According to HSE06 at r2SCAN's lattice, P replacing Al (PAl) in alpha-aluminium oxide (R-3c) (C3 geometry, q = -1) has a mean P–O distance (defect P to 3 O neighbours) of 1.888 Å.